Simulation summary

When Rb3K3Pd3SiC5 (space group #143) (pair in the far arrangement) is calculated with LC-ωPBE (remark: doubtful: it includes the strain energy of another functional's geometry), the binding energy E_b of the defect pair (negative for attraction) is -0.378 eV.
When γ-CuTi-type TiAg is calculated with r²SCAN+SOC, the near-Fermi-level density of states (DOS, window half-width ≈ 0.4 eV) is 0.513 states/eV per atom.
When the point defect S_{Cl} in LiH3N3C3O3Cl (space group #160) (1 in every 4 substituted) is calculated with PBEsol, the total spin magnetic moment of the cell is 1 Bohr magnetons and the largest local magnetic moment (spin contribution) is 0.488 Bohr magnetons.
We ran PBEsol on a (010)-oriented Cu2HgSiS3Se surface (space group #8) (thickness t = 7.8 Å) and found that its surface energy γ is 0.49 J m-2.
We ran SOGGA on In substituting for Sn in a sheet of SnAt2 (1 in 12) and found that its total spin magnetic moment of the cell is 1 Bohr magnetons and its largest local magnetic moment (spin contribution) is 0.265 Bohr magnetons.
When the point defect Hf_{Ag} in hcp Ag (1 in every 36 substituted) is calculated with MACE-MPA-0 (machine-learned potential), the substitutional energy is 0.34 eV.
When Y4CSeS2 (space group #10) is calculated with r²SCAN+SOC, the near-Fermi-level density of states (DOS, window half-width ≈ 0.4 eV) is 0.275 states/eV per atom.
When TaAg3Pt (space group #8) is calculated with r2SCAN (remark: doubtful: the cell and its end members may not have kept one structure), the energy of mixing ΔE_mix (reference states: TaAg4 and TaPt4, both in space group I4/m) is -148.0 meV atom⁻¹.
We ran LDA on a (010)-oriented Mg2Pt3Al surface (space group #65) (thickness t = 12.3 Å) and found that its calculated band-gap energy is 0.00 eV.
We ran r2SCAN on a neutral vanadium-on-Mg antisite (site 3 of 3) in Mg6VFeO8 (space group #123) (32-site supercell) and found that its total spin magnetic moment of the cell is 16.55 Bohr magnetons and its largest local magnetic moment (spin contribution) is 3.463 Bohr magnetons.
When the point defect Cd_{Ga} (site 3 of 3) in Ga3AlNAs3 (space group #25) (1 in every 12 substituted) is calculated with PET-OMat-S (machine-learned potential), the substitutional energy is 0.66 eV.
We ran r2SCAN on the point defect Au_{Si} (10-fold site) in Ta5Si3 (space group #69) (1 in every 12 substituted) and found that its substitutional energy is 1.22 eV.
We ran r2SCAN on the (010) surface of RbSr2TaO5 (space group Immm) (6.2 Å film) and found that its surface energy γ is 0.95 J m-2.
When a neutral Ru-on-Zn antisite in RuCu3Zn4 (space group P4/mmm) (32-atom cell, from the pure elements) is calculated with MACE-MPA-0 (machine-learned potential), the formation energy is 0.97 eV.
When Mn8GaGe3 (space group #38) is calculated with HISS, the near-Fermi-level density of states (DOS, window half-width ≈ 0.4 eV) is 0.272 states/eV per atom, the spin polarization P close to the Fermi level is -5.11 % and the largest local magnetic moment (spin contribution) is 4.377 Bohr magnetons.
We ran HSE06 on a (11-20)-oriented KInSbH surface (space group #160) (thickness t = 11.3 Å) and found that its ionization energy is 4.24 eV.